{"formula": "orthorhombic perovskite CaTiO3", "xc": "DFT (r2SCAN)", "BTE-calculated LTC along the a axis at 300 K using r2SCAN [W/mK]": 3.41, "component of the lattice thermal conductivity tensor along b at 300 K (DFT-r2SCAN, BTE) [W/mK]": 3.03, "r2SCAN BTE lattice thermal conductivity along c at 300 K [W/mK]": 3.11, "mean free path above which phonons carry half of the heat at 300 K (Boltzmann transport, r²SCAN) [nm]": 1.6, "direction-averaged phonon thermal conductivity of the isotopically pure crystal at 300 K from the Boltzmann transport equation with r2SCAN [W/mK]": 3.20, "τ_4ph⁻¹/τ_tot⁻¹ for heat-carrying modes (r2SCAN-BTE, T = 300 K) [%]": 20.7, "experimental value": "thermal conductivity = 0.0439 W/(cm K) (335.2 K), thermal conductivity = 4.7 W/(m K) (ceramic, 298 K, 2.2% porosity)"}
{"formula": "Cu3 Ga1 Te4", "sg": "I-42m, No. 121", "case": "temperature: 300, grain: 20", "xc": "Boltzmann equation in r²SCAN+rVV10", "remark": "without scattering by electrons; metallic, and in good metals electrons carry most of the heat; the lattice part leaves out scattering by electrons, so may be too high", "BTE-calculated mean phonon thermal conductivity κ_ph at 300 K using the r²SCAN functional [W/mK]": 12.58, "worst-direction phonon thermal conductivity k_ph at 300 K (Boltzmann transport, r2SCAN) [W/mK]": 12.33, "ratio of largest to smallest principal lattice thermal conductivity at 300 K from the phonon Boltzmann equation at the r²SCAN level": 1.03, "orientationally averaged lattice contribution to the thermal conductivity for a crystallite size of 20 nm at 300 K (vdW-corrected r2SCAN) [W/mK]": 2.53}
{"formula": "Se4 Si1 Zn2(101)", "sg": "I-42m, No. 121", "xc": "r²SCAN+rVV10", "E_vac − E_VBM [eV]": 6.03}
{"formula": "B3 Li3 O9 Sb2", "sg": "P2_1/c, No. 14", "xc": "r²SCANh", "high-frequency relative permittivity": 3.40, "frequency of the softest optical mode at the Brillouin-zone center [cm⁻¹]": 40, "top of the phonon spectrum at Γ with the LO–TO correction applied [cm⁻¹]": 1445}
{"formula": "O7 Ti2 V2", "sg": "C2/m, No. 12", "xc": "r²SCAN+U", "mean atomic volume [Å³/atom]": 12.1}
{"formula": "Al4 As1 Sb3", "sg": "I-42m, No. 121", "case": "temperature: 300", "xc": "hybrid DFT (HSE06)", "BTE-predicted c-direction phonon thermal conductivity κ_ph at 300 K in HSE06 [W/mK]": 37.64}
{"formula": "Cd1 F6 Sn1", "sg": "R-3, No. 148", "xc": "DD-RSH-CAM with spin-orbit coupling", "calculated energy band gap [eV]": 10.33}
{"formula": "Lu1 Mo1 O4", "sg": "P-1, No. 2", "xc": "hybrid DFT (HSE06)", "calculated energy band gap [eV]": 2.24}